Calculated properties

According to HSE06, BaLaAgS<sub>3</sub> (P2<sub>1</sub>/m) has a shortest interatomic distance of 2.545 Å.